Calculated properties

At the HSE06 ΔSCF on r2SCAN+rVV10 geometries level, a surface Ga atom (bonded to 3 N, and to O of the adsorbate; 0.1 Å below the adsorbate-free surface's top heavy atom; one of 5 alike) beside reacted W(CO)6 (split into C6O5W (on Ga and N) and O (on Ga)) on pristine GaN(10-10) (coverage 1.01 per nm²) (remark: its lab check passed, but had no case like this; other products may be lower) shows a Ga 2p3/2 relative binding energy (substrate line set to zero) of 0.54 eV.